DFT results

According to r²SCAN, manganese incorporated on the titanium sublattice (Mn$_\text{Ti}$) in TiTa$_{4}$NbC$_{6}$ [Pmm2] (1 in 4) has a unit-cell parameter a of 3.141 angstrom, a unit cell dimension b of 4.451 angstrom, a unit-cell edge length c of 9.419 angstrom, an average distance from the impurity site to the 6 nearest atoms of 2.197 angstrom and a ΔV$_{atom}$/V$_{atom}$ of -0.084 %. According to GGA-PBEsol, a neutral vacancy on the barium sublattice (V$_\text{Ba}$) (12-fold site) in Ba$_{3}$Tm$_{2}$O$_{5}$Cl$_{2}$ [I4/mmm] (24-atom cell) has a net spin magnetisation per cell of 10 μB and a maximum atom-resolved spin moment of 1.945 μB. According to LDA, Bi substituting for Sb in Ba2SrSb2 [P-3m1] (1 in 12) has a theoretical maximum bandgap in the neighbourhood of the Fermi energy of 0.489 eV and a theoretical E$_{gap}$ (HOMO-LUMO) of 0.489 eV. According to HSE, YbCuAs$_{2}$(100) surface [P4/nmm] (7.8 Å film) has a density of states within about 0.2 eV of the Fermi energy of 0.366 states/eV per atom.